Computed values

When a V_Ti (q = 0) center (site 1 of 5) in Ti12PtIn3 [P4/mmm] (32 atoms per supercell) is calculated with DFT (PBEsol), the density of states within about 0.4 eV of the Fermi level is 1.320 states/eV per atom.
We ran HSE06 hybrid DFT on 312 MAX phase Zr3C2Sn and found that its density of states within about 0.4 eV of the Fermi level is 0.228 states/eV per atom.